Computed values

## ZrNb2Si6 (C222, no. 21)
MS1 results
ΔEf: -0.41 eV per atom

## InGa5B2Sb8 (R3m, no. 160), -3% uniaxial strain along [11-20], other dimensions held
DFT-r2SCAN results
lowest zone-center optical phonon frequency (negative if imaginary): 24.17 cm-1

## hafnium ditelluride (P63mc, no. 186), +1% biaxial strain in the (0001) plane
MS0 results
calculated E_gap: 0.00 eV

## NaLi2Se3S6 (Imm2, no. 44)
DFT-PBEsol results
remark: doubtful: the cell and its end members may not have kept one structure
formation energy referenced to the Imm2 phases of NaLi2Se9 and NaLi2S9: 5.693 meV/atom

## Ba4HfGe3O12 (P4/mmm, no. 123)
DFT-PBEsol results
θD from elastic constants: 547.0 K

## ScInAl2N4 (P2/m), +1% biaxial strain in the (001) plane
MACE-MPA-0 (machine-learned potential) results
energy difference ΔE with respect to the unstrained lattice: 3.150 meV/atom
mean in-plane stress σ∥ (positive = tensile): 4.784 GPa

## Sc3AgAl3Ge2 (P-62m, no. 189)
AM05 results
density of states within about 0.2 eV of the Fermi energy: 0.547 states/eV per atom

## Ca2IrRhN2 (Pmmm), on the lattice of Sr2IrRhN2
DFT-PBEsol results
remark: without LO-TO splitting
ω_max(Γ): 864 cm-1

## CsKPbF6 (P3m1, no. 156)
OFR2 results
V/N: 17.6 Å^3/atom

## Sr4SSe3 (Pmmm, no. 47)
rMS-RPBEl results
remark: doubtful
electron effective mass: 0.41 mₑ

## Al2SSe2 (Imm2, no. 44), on the lattice of Ga2SSe2
PBEsol+D4 results
calculated E_gap: 1.92 eV

## La4Cd3Ga (R-3m, no. 166)
DFT-r2SCAN results
V/N: 29.5 Å^3/atom

## HfNbW2C4 (Cmmm, no. 65), on the lattice of HfNbTi2C4
DFT-HSE06 results
density of states within about 0.2 eV of the Fermi energy: 0.320 states/eV per atom

## RaBi2O6 (P-31m, no. 162)
DFT-PBEsol results
bulk modulus K: 73 GPa

## Ca3In2O6 (I4/mmm, no. 139)
vdW-DF2 results
remark: without LO-TO splitting
ω_max(Γ): 644 cm-1

## Rb3NbO4 (I4/mmm, no. 139)
DFT-PBEsol results
ΔEf: -1.63 eV per atom